Calculated properties

PBE run on ilmenite-type O3SnZn, Sb incorporated on the Sn sublattice, on 1 of 8 sublattice sites (remark: doubtful) finished: energy of substitution = 1.14 eV